First-principles data

compound & space group & case & theory & remark & lowest energy barrier for long-range migration of interstitial Cu [eV] \\
\hline
lanthanum gallium titanium oxide La$_8$Ga$_2$Ti$_2$O$_{19}$ & P-1 & ion: Cu, by: interstitial, directions: 1 & r²SCAN (on a learned potential's structures, which DFT didn't relax again where its forces were small, with any size correction from that potential's own relaxations) & here with no correction for the supercell's size & 0.681 \\
scheelite calcium tungstate & - & - & r²SCAN (on a learned potential's structures, which DFT didn't relax again where its forces were small, with any size correction from that potential's own relaxations) & - & 1.084 \\
BaGa$_2$O$_4$ (barium gallate) & P2$_1$/c & - & r²SCAN (on a learned potential's structures, which DFT didn't relax again where its forces were small, with any size correction from that potential's own relaxations) & - & 1.676 \\
Al2GeO5 & Cmcm & - & r²SCAN (on a learned potential's structures, which DFT didn't relax again where its forces were small, with any size correction from that potential's own relaxations) & - & 1.214 \\
Nd4NiMn3O12 & P-1 & - & r²SCAN+U (on a learned potential's structures, which DFT didn't relax again where its forces were small, with any size correction from that potential's own relaxations) & here with no correction for the supercell's size & 0.919 \\
CaZrGeO5 & P-1 & - & r²SCAN (on a learned potential's structures, which DFT didn't relax again where its forces were small, with any size correction from that potential's own relaxations) & - & 0.519 \\
strontium titanium vanadium oxide Sr$_3$TiVO$_7$ & I4mm & - & r²SCAN+U (on a learned potential's structures, which DFT didn't relax again where its forces were small, with any size correction from that potential's own relaxations) & - & 0.079 \\
lanthanum mercury oxide La$_2$HgO$_4$ & C2/m & ion: Cu, by: interstitial, directions: 1 & r²SCAN (on a learned potential's structures, which DFT didn't relax again where its forces were small, with any size correction from that potential's own relaxations) & - & 0.55 \\
MnO$_2$ (manganese dioxide) & I4/m & - & r²SCAN+U (on a learned potential's structures, which DFT didn't relax again where its forces were small, with any size correction from that potential's own relaxations) & - & 0.362 \\
Ca2MnN3 & Cmce & - & r²SCAN (on a learned potential's structures, which DFT didn't relax again where its forces were small, with any size correction from that potential's own relaxations) & - & 0.645 \\
tantalum molybdenum oxide TaMo$_2$O$_6$ & P4$_2$/mnm & - & r²SCAN (on a learned potential's structures, which DFT didn't relax again where its forces were small, with any size correction from that potential's own relaxations) & - & 0.726 \\
BaSi$_4$O$_9$ & P321 & ion: Cu, by: interstitial, directions: 1 & r²SCAN (on a learned potential's structures, which DFT didn't relax again where its forces were small, with any size correction from that potential's own relaxations) & - & 1.386 \\